DFT-LDA run on monoclinic SnWMoSe5S in Cm (remark: doubtful: it includes the strain energy of another functional's geometry) finished: mixing enthalpy with respect to Cm SnWMoS6 and Cm SnWMoSe6 = -7.953 meV per atom